Simulation summary

* ZrTi4Fe5 in P4/mmm, neutral Ti vacancy (site 1 of 2), 40-atom cell, from the pure elements: GGA-PBEsol formation energy E_f 4.32 eV
* NiTiHf2 in P4/mmm, #123: r²SCAN calculated VBM–CBM gap 0.00 eV
* Ca3Ag2 in P4/mbm, (101) surface, 11.4 Å film: GGA-PBEsol surface energy γ 0.77 J/m2
* GaIn4N5(100) slab in Imm2, #44, 5.2 Å thick layer: GGA-PBEsol surface energy γ 1.53 J/m2
* GaVO3 in Cmcm, #63: HSE (remark: not the ground state) calculated VBM–CBM gap 3.02 eV
* ThSe2Cl2 in C2/m, O substituting for Cl, 1 in 12: HISS calculated widest band gap in the vicinity of the Fermi level 1.506 eV, net magnetic moment of the simulation cell (spin only) 1 μ_B, largest on-site spin moment 0.097 μ_B
* TaCs2Br6 in P-3m1, #164: r²SCAN lattice constant a 7.579 Å, lattice constant c 6.370 Å, volumetric mass density 4.853 g/cm3, mean distance to the closest neighbouring atom 2.841 Å, shortest interatomic distance 2.569 Å
* V5Ti(100) slab in Cmmm, #65, 8.6 Å thick layer: rVV10 density of states within about 0.2 eV of the Fermi energy 1.658 states/eV per atom
* Zr3GeO8 in I-42m, #121, Pb substituting for Ge (Pb_Ge), substitution level 1/4: WC (remark: doubtful: it includes the strain energy of another functional's geometry) energy of substitution 3.53 eV
* LaCN2F, (110) surface slab, around 13 Å in thickness, indices relative to the ordered structure's axes, outermost F exchanged for Cl: HSEsol calculated minimum vertical band gap 4.313 eV
* VHfBr6 in P-31m, #162: DFT-LDA (remark: doubtful: the moment doesn't fit the electron count, so bands are partly filled on this k-mesh) largest on-site spin moment 2.312 μ_B
* SrHfSb2 in R-3m: r²SCAN density of states within about 0.2 eV of the Fermi energy 0.172 states/eV per atom, average vF 5.731 10⁵ m/s
* Ti2Hf2S5Se3 in Pm, #6, Cl substituting for Se (Cl_Se) (site 1 of 3), substitution level 1/6: HSE06+D3(BJ) energy of substitution -0.58 eV
* Al3NiCoIr in Amm2, #38: GGA-PBEsol total magnetic moment per atom 0.05 μB per atom
* V2Al3 in C2/m: r²SCAN (remark: doubtful: the average over energy may be far from the value at the Fermi level itself, and can even change the other way) density of states within about 0.4 eV of the Fermi energy 0.408 states/eV per atom
* lithium gallate (LiGaO2) in I-42d, #122, neutral vacant Li site (Va_Li), 32-atom simulation cell: DFT-LDA net magnetic moment of the simulation cell (spin only) 1 μ_B, largest on-site spin moment 0.142 μ_B